Computed values

Crystal, Space group, System, Method, Remark, Result
triclinic Cu₂MgP₂O₈, "P1, triclinic", "neutral antisite phosphorus on the copper sublattice (site 2 of 2), 26-atom simulation cell, with respect to the elemental phases", DFT-r2SCAN, -, formation energy 1.06 eV
tetragonal GaCd₂AgO₄, "I-42m, tetragonal", -, SevenNet-l3i5 (machine-learned potential), without LO-TO splitting, highest zone-center phonon frequency 594 cm⁻¹
tetragonal Ga₂ZnSc₃, "P4/mmm, tetragonal", "neutral antisite gallium on the zinc sublattice, calculated in a cell of 24 atoms", rVV10, -, density of states within about 0.4 eV of the Fermi level 0.586 states/eV per atom
tetragonal NiCoCaGe₂, "I-4m2, tetragonal", "(100) facet, 7.9-Å-thick slab", r2SCAN+rVV10, -, computed band gap 0.00 eV